Computed values

When a (10-10) slab of intermetallic Cu<sub>11</sub>Al (space group P-62m, #189) (3.8 Å film) is calculated with r²SCAN, the density of states within about 0.2 eV of the Fermi level is 0.343 states/eV per atom. We ran r2SCAN+rVV10 on the (100) surface of NiHfAs2 (space group P4/nmm) (5.7 Å film) and found that its surface energy is 1.58 J/m².